DFT results

Task: estimate the r²SCAN+rVV10 result for Pb substituting for As in a sheet of AsP3 (1 in 12) (remark: doubtful).
Answer: ΔE_sub 1.13 eV